diamond cubic Si (Fd-3m), Te on Si's site next to a vacancy of Si, charge -1, spin 1/2, about Cs symmetry, nucleus: Si with 4 Si at 2.36 to 2.39 Å, 4.05 Å from the atom with the most spin, mean of 2 alike; HSE06; net spin on the atom (in its Voronoi cell) 0.032 electrons; net s spin on the atom (in its PAW sphere) 0.003 electrons; net p spin on the atom (in its PAW sphere) 0.011 electrons; net d spin on the atom (in its PAW sphere) 0.001 electrons